Sc2Pt3 (space group Fdd2, #43)
functional: r²SCAN
mean Bader charge (Sc): 1.68 e
mean Bader charge (Pt): -1.12 e

K4Cu3(HAsO4)2(AsO4)2 (space group P2_1/c, #14)
functional: r2SCAN+U
mean Bader charge (K): 0.88 e
mean Bader charge (Cu): 1.27 e
mean Bader charge (H): 0.65 e
mean Bader charge (As): 2.79 e
mean Bader charge (O): -1.24 e

Cs4La3BiS8 (space group R-3m, #166)
functional: r2SCAN+rVV10
mean Bader charge (Cs): 0.79 e
mean Bader charge (La): 1.92 e
mean Bader charge (Bi): 1.38 e
mean Bader charge (S): -1.29 e

NbFeAs (space group F-43m, #216)
functional: r²SCAN
mean Bader charge (Nb): 1.21 e
mean Bader charge (Fe): -0.43 e
mean Bader charge (As): -0.78 e

Hf3MoZn2 (space group Cmmm, #65)
functional: r²SCAN
mean Bader charge (Hf): 1.17 e
mean Bader charge (Mo): -1.42 e
mean Bader charge (Zn): -1.04 e

MnFe2Ga3 (space group Cmmm)
functional: r²SCAN
mean Bader charge (Mn): 0.36 e
mean Bader charge (Fe): 0.08 e
mean Bader charge (Ga): -0.17 e

Sc2TiCo2 (space group Immm, #71)
functional: r²SCAN
mean Bader charge (Sc): 1.46 e
mean Bader charge (Ti): 0.69 e
mean Bader charge (Co): -1.81 e

La2In5Bi5 (space group C2/m)
functional: r2SCAN+rVV10
mean Bader charge (La): 1.39 e
mean Bader charge (In): -0.01 e
mean Bader charge (Bi): -0.55 e

CuPdPt2O6 (space group Cmmm, #65)
functional: r2SCAN+U
mean Bader charge (Cu): 1.24 e
mean Bader charge (Pd): 0.97 e
mean Bader charge (Pt): 1.61 e
mean Bader charge (O): -0.91 e

Ba2PdP3 (space group P2_1/c, #14)
functional: r2SCAN+rVV10
mean Bader charge (Ba): 1.33 e
mean Bader charge (Pd): -0.48 e
mean Bader charge (P): -0.72 e

KLiTcBr6 (space group P-31c, #163)
functional: r2SCAN+rVV10
mean Bader charge (K): 0.85 e
mean Bader charge (Li): 0.91 e
mean Bader charge (Tc): 1.45 e
mean Bader charge (Br): -0.54 e

Ca4AgZn3 (space group Pmm2, #25)
functional: r²SCAN
mean Bader charge (Ca): 1.32 e
mean Bader charge (Ag): -1.49 e
mean Bader charge (Zn): -1.26 e

Ba2PdAu3Sn4 (space group P-4m2, #115)
functional: r²SCAN
mean Bader charge (Ba): 1.32 e
mean Bader charge (Pd): -0.68 e
mean Bader charge (Au): -1.02 e
mean Bader charge (Sn): 0.28 e

Ba2NbO3N (space group Cmcm)
functional: r²SCAN
mean Bader charge (Ba): 1.52 e
mean Bader charge (Nb): 2.64 e
mean Bader charge (O): -1.37 e
mean Bader charge (N): -1.58 e

CaAu (space group Cmcm)
functional: r²SCAN
mean Bader charge (Ca): 1.40 e
mean Bader charge (Au): -1.40 e

ordered Mg1.5Zn4.5Au (space group Immm, #71)
functional: r²SCAN
mean Bader charge (Mg): 1.58 e
mean Bader charge (Au): -1.24 e
mean Bader charge (Zn): -0.25 e